Simulation summary

Slack's formula on r2SCAN+rVV10's elastic constants predicts that MgCd24Be7Se32 (space group P-43m, no. 215) has a lattice thermal conductivity at 300 K from the Slack model of 0.3 W/mK.
Slack's formula on r2SCAN+rVV10's elastic constants predicts that KInTe2 (space group I4/mcm, no. 140) has a lattice thermal conductivity at 300 K from the Slack model of 2.1 W/mK.